Computed values

amorphous form of InGaZnO4, O atom (bonded to 1 In, 1 Ga and 1 Zn; 3.66 Å from the defect) (the lower in coupling of 2 such) at interstitial H (charge +1; as a hydroxyl; nearest metals Ga at 2.5 Å, Zn at 2.5 Å, Zn at 2.7 Å, Ga at 2.7 Å and Ga at 2.8 Å); LAK on r2SCAN geometries (remark: such values missed their lab check; a learned potential made the glass; includes a lasting rearrangement of the glass); C_Q (e²qQ/h) of ¹⁷O 4.70 MHz